DFT results

Ti₂TaSiB₂ [#63] / r²SCAN / magnetic moment: 0.00 μB/atom
BaMg₂Si₂ [#139], (103)-oriented surface / r²SCAN / surface energy: 0.67 J/m2
K₈OSe₃ [#221] / HSE06 / theoretical least direct gap: 2.57 eV / density: 2.33 g/cm³ / energy above competing phases: 54 meV/atom
K₃DySc₂O₆ [#122] / HSE06 / formation energy: -2.75 eV/atom
IrGeAs [#31] / r²SCAN / volume: 17.1 Å³/atom
NaLi₂Al₃Sb₂Te₂Br₂ [#156] / r2SCAN+rVV10 / magnetic moment: 0.00 μB/atom
ZnAu₂SiTe₄ [#81] / HSE06 / theoretical least direct gap: 2.49 eV / theoretical band gap with spin-orbit coupling: 2.32 eV / density: 5.24 g/cm³
Li8NiMn3O12 [P2] / r2SCAN+rVV10 / theoretical band gap: 1.77 eV
Hf2CN [R-3m] / r²SCAN / density: 13.20 g/cm³ / cohesive energy: 7.90 eV/atom / states at Fermi level: 0.219 per eV per atom
Cs₂Ca₂BiSb [#129] / the study of doping limits (r2SCAN+rVV10, against HSE06's band edges) / p-type doping limit above the valence-band top: 0.03 eV / n-type doping limit below the conduction-band bottom: -0.73 eV
Ra₅N₃ [#12], (100)-oriented surface / r²SCAN (remark: on (100), C nearest to N, H to N and Ra) / barrier to splitting gaseous CH4 in r2SCAN: 0.51 eV / transition-state energy for splitting CH4 in r2SCAN: 0.51 eV
FeNi₅Ge₃ [#193], (101̄0)-oriented surface, slab: large / RPBE / adsorption energy of H by RPBE: -0.32 eV / adsorption energy of S by RPBE: -0.95 eV / adsorption energy of H less that of S by RPBE: 0.63 eV